DFT results

crystal; space group; system; method; remark; E_vac − E_VBM [eV]; expt.
In5Sb4Bi; R3m; (11-20) surface plane, 9.3-Å-thick slab; PBE+D3; -; 4.3; -
silicon(IV) oxide; -; (001)-oriented film, thickness ≈ 9 Å, Se substituted for the outermost O; r²SCAN; -; 6.8; -
arsenopyrite (iron arsenide sulfide); -; (010) surface plane, 14.0-Å-thick slab; GGA-PBE; doubtful; 4.7; -
TiO2; P6222; (10-11) surface, 7.8 Å film; PW91; -; 7.9; TiO2 (anatase, I41/amd): ionisation energy 7.3 eV (valence band maximum relative to vacuum)
LaB6; Pm-3m; (111) surface, 4.8 Å film; GGA-PBE; -; 4.1; -
AlIn3Se4; P1; 2D sheet, 1 monolayer; rVV10; doubtful; 5.6; -
Ga3AsSb2; P3m1; (11-20) surface, 4.3 Å film; GGA-PBE; -; 5.0; -
Ga2AlPAs2; Cm; (010) surface plane, 4.0-Å-thick slab; SCAN; -; 5.7; -
GaAlNP; P3m1; (11-20) surface, 10.6 Å film; GGA-PBE; -; 5.1; -
aluminium oxide; -; (0001)-oriented film, thickness ≈ 9 Å, Ga substituted for the outermost Al; GGA-PBEsol; -; 6.4; -
AlBN2; -; (11-20)-oriented film, ≈9-Å-thick layer, film plane {110} in the underlying cubic frame; GGA-PBE; -; 5.0; -
thortveitite-type magnesium diarsenate; -; (110) surface plane, 15.3-Å-thick slab; GGA-PBE; -; 7.6; -
Hf3ZrSe8; P2/m; 2D sheet, 1 monolayer; HSE; -; 6.0; -
chalcopyrite MgSiN2; I-42d; (110) surface, 4.9 Å film; GGA-PBEsol; -; 5.1; -
rutile germanium oxide; -; (110) surface plane, 6.3-Å-thick slab; GGA-PBEsol; -; 8.1; -
MgZnO2; Pmn2_1; (100) surface plane, 4.9-Å-thick slab; GGA-PBEsol; -; 5.7; -